compound & symmetry & functional & bulk modulus [GPa] \\
\hline
beta-VO(PO$_{4}$) & - & r²SCAN & 51 \\
TaGaSn & P4/nmm, tetragonal & r²SCAN & 125 \\
Mg$_{2}$Cr$_{8}$Ir$_{4}$Pd$_{9}$Ag & P4/mmm, tetragonal & r²SCAN & 164 \\
LiMgTiTaO$_{6}$ & R3, rhombohedral & r²SCAN & 152 \\
Ni$_{4}$Al$_{3}$Si$_{2}$ & R$\bar{3}$m, rhombohedral & r²SCAN & 162 \\
Hg$_{2}$(S$_{2}$)(SO$_{4}$) & P2$_{1}$/m, monoclinic & r²SCAN+rVV10 & 58 \\
Cs8 I6 Pd1 & Fm-3m & r²SCAN+rVV10 & 9 \\
MgHf3B8 & P6/mmm & r²SCAN & 229 \\
Cd$_{2}$Sn$_{2}$As$_{3}$P & C2, monoclinic & r²SCAN+rVV10 & 60 \\
Mg$_{11}$As$_{4}$Se$_{5}$ & I$\bar{4}$m2, tetragonal & r²SCAN & 49 \\
Ni$_{2}$InSb & P$\bar{6}$m2, hexagonal & r²SCAN & 121 \\
La$_{2}$Ir$_{2}$O$_{7}$ & Pnnm, orthorhombic & r²SCAN & 153 \\